First-principles data

Pd₄Se (#114) was studied in PET-MAD-S 1.6 (machine-learned potential), where its formation energy equals -0.17 eV/atom.